{"formula": "Na₃Li₃Lu₄O₉", "sg": "R3m", "xc": "HSE06", "calculated smallest direct gap [eV]": 3.02, "mass density [g/cm³]": 6.50, "energy relative to competing phases [meV atom⁻¹]": 60}
{"formula": "BaMg2Te3", "sg": "Cmcm", "xc": "r2SCAN", "bulk modulus K [GPa]": 32}